Computed values

Calculations on Ba3Sr2CaO6 (C2/m) with r²SCAN yield a modulus of the calcium nuclear quadrupole coupling e²Qq/h of 0.809 MHz and a highest NQR transition frequency for Ca of 0.173 MHz.